Calculated properties

When Sr2Rh3Al (#166) is calculated with PBEsol, the E_form is -0.43 eV atom⁻¹.
When Zr3AgAu5Al3 (#44) is calculated with LDA, the E_form is -0.56 eV atom⁻¹.
We ran HSE06 on W2Ti2Te5Se3 (Pm) (remark: doubtful: it includes the strain energy of another functional's geometry) and found that its E_form is -0.56 eV atom⁻¹.
When Y3Zn2Si (#123) is calculated with r2SCAN+SOC, the E_form is -0.46 eV atom⁻¹.
We ran MACE-MPA-0 (machine-learned potential) on Al3BN4 (#160) and found that its E_form is -1.14 eV atom⁻¹.
We ran AM05 on In4AlAs4Sb (#160) (remark: doubtful: it includes the strain energy of another functional's geometry) and found that its E_form is -0.19 eV atom⁻¹.
We ran LDA on BaSrTiSeS3 (#4) (remark: doubtful: it includes the strain energy of another functional's geometry) and found that its E_form is -1.98 eV atom⁻¹.
When K4SiGeAs4 (#23) is calculated with PBEsol+D3(BJ), the E_form is -0.42 eV atom⁻¹.
We ran HSE06+D3(BJ) on HfTiSe2Te2 (#10) and found that its E_form is -1.14 eV atom⁻¹.
We ran LDA on LaSb2B2N (I4/mmm) (remark: doubtful: it includes the strain energy of another functional's geometry) and found that its E_form is -0.15 eV atom⁻¹.
We ran r2SCAN+SOC on LuTaN2 (#194) and found that its E_form is -1.72 eV atom⁻¹.
We ran SOGGA on Nb2WCN2 (#38) and found that its E_form is -0.81 eV atom⁻¹.